We ran PBEsol on one Zn adatom on the clean monoclinic ZrO2(-111) surface (remark: the same calculation in r2SCAN+rVV10 missed its lab check on metal adatoms) and found that its adsorption energy referenced to the isolated gas-phase atom (negative if bound) is -0.342 eV.

We ran optB88-vdW//rev-vdW-DF2 on the splitting of surface-bound SiH4 into adsorbed SiH3 and one hydrogen adatom on the silicon-terminated (112) face of tetragonal MoSi2 precovered with 14.5 fluorine atoms per square nanometer (1.24 nm² cell) (remark: the same calculation in rev-vdW-DF2 missed its lab check on clean surfaces' barriers; the surface itself rearranges; the layer has a lower arrangement that the search missed; the barrier may be too high, as the path starts above the reactants' lowest state; the saddle has no imaginary mode on a rigid slab; the layer rearranges into a higher form than its reference, and a lower one may exist; may include a further rebuilding of the surface) and found that its activation energy from the adsorbed reactant is 1.35 eV.

When a Ga atom (bonded to 5 O at 1.84 to 2.14 Å) in amorphous multicomponent oxide with In, Ga and Zn cations in a mole ratio of 1:1:2 (defect-free, quenched sample 3) is calculated with HSE06 on r2SCAN geometries (remark: such values missed their lab check; a learned potential made the glass), the C_Q (e²qQ/h) of ⁷¹Ga is -16.5 MHz.

When an O atom (of a hydroxyl; neighbours Zn at 1.95 Å (which has 4 O), Zn at 2.11 Å (5 O), In at 2.35 Å (5 O); H at 0.972 Å; 0.97 Å from the defect) at interstitial H (charge -1; as a hydroxyl; nearest metals Zn at 2.4 Å, Zn at 2.5 Å, In at 2.7 Å, In at 2.8 Å and Ga at 3.2 Å) in amorphous InGaZnO4 (cooled at 270 K/ps) is calculated with r2SCAN (remark: not checked against measurements; a learned potential made the glass; metals trap two of the electrons, and in HSE06 such forms are almost never as stable as charge +1; without the cell's charged background, about 0.2 eV higher per unit of positive charge; with the core hole its sign may differ), the initial-state O 1s binding energy relative to the average for oxygen in the defect-free film is 0.81 eV and the O 1s binding energy shift in the initial-state approximation, relative to the same atom without the defect is 0.68 eV.

We ran RPBE on rescaled r2SCAN geometries on a free-standing [10-10] nanowire (d = 0.61 nm) of elemental ruthenium in No. 194 (10 atoms per repeat) (remark: functionals differ widely on its moments) and found that its N(E_F) is 1.85 states/(eV atom).

We ran transition-state theory on r2SCAN+rVV10 on the reaction Si-C + HBr → Si-Br + H-C of one molecule with one Si-C bond in hydrogenated amorphous silicon carbonitride (SiCN:H) with 39% H (modelled as Si36N22C28H54) (at one 1.87 Å bond picked for a low product, with the attacked Si bonded to 1 H, 1 N and 2 C, and the leaving C to 4 Si at angles of 104°, 108° and 129° to the bond) (remark: not checked against measurements; the glass is a bond-switching model; may be several orders of magnitude too high; the highest of 2 saddles; no tunnelling or back reaction) and found that its intrinsic rate constant at 25 °C with the molecule in place at the bond (log10 of the value in s⁻¹) is -10.1 and its log10 per-bond rate (s⁻¹, equilibrated with 1 bar of gas, 25 °C) is -10.3.

When the aqueous cleavage of the Si-O bond of Si(OH)3-OCH3 (a cluster model of deposited SiO2) by HF2⁻ (3 further explicit waters, etchant at 1 mol/L, an alternative to the lowest path found, associative path) is calculated with DLPNO-CCSD(T)/CBS//B3LYP-D4 plus ωB97M-V/SMD solvation (remark: this method missed its lab check), the Gibbs free energy barrier at 25 °C (largest rise from the reactants or any preceding minimum) is 60.8 kJ mol⁻¹.

When the initial uptake of tricarbonyl(2,3-dimethylbutadiene)ruthenium with no inhibitor on Ru(0001), with a quarter layer of O in hcp hollows (2×2) versus methylated amorphous SiO2 (a model of SiOCH), with 2.8 Si-CH3 and 1.4 OH per nm² (precursor at 10 Pa) is calculated with transition-state theory on rev-vdW-DF2//r2SCAN+rVV10 (no better than guessing on published processes) (remark: this method missed its lab check on sticking probabilities; first steps on ideal surfaces, not a film's selectivity; one patch of a glass that a learned potential made; the slab may have a lower form; this approach missed its lab check on selectivity; uptake on O-covered Ru may be too high; uptake on SiOCH may be too low), the log10 of the uptake rate on O-covered Ru over that on SiOCH (150 °C) is 14.3.